DFT results

At the r²SCAN level, Fe3Li4NbO12 (P2) (remark: not the ground state; doubtful) shows a theoretical max. energy gap near EF of 0.356 eV and a theoretical gap between the highest occupied and lowest unoccupied levels of 0.356 eV.